First-principles data

With RPBE//r2SCAN+rVV10, we obtain for the reaction O-Zr(NEtMe)3* + NH2 → O-Zr(NEtMe)2(NMeCHMe)* + NH3 (hydrogen abstraction by a radical; following O-H* + Zr(NEtMe)4 → O-Zr(NEtMe)3* + HNEtMe; the grafted Zr is bonded to one O and one OH of the surface) on α-cristobalite SiO$_2$(101) slab with 4.9 single Si–OH groups per square nanometer of surface (1.63 nm² cell) (remark: not checked against measurements; no other adsorption site was searched) an adsorption energy before reaction (negative if bound) of -0.13 eV.